Calculations on a chromium dopant on a silicon site (CrSi) in zinc-blende SiC (3C polytype, charge +1, spin 1/2, about D2d symmetry, nucleus: C with 4 Si at 1.88 to 1.89 Å, 3.62 Å from the atom with the most spin, mean of 4 alike) with r2SCAN on HSE06 geometries yield a local spin population from Voronoi analysis of -0.007 electrons.